crystal; symmetry; system; functional; VBM depth below vacuum [eV]
RuAsTe; P21/c; (100) surface; r²SCAN; 5.20
Rb2As3; Fmmm; (111) surface; r²SCAN; 2.82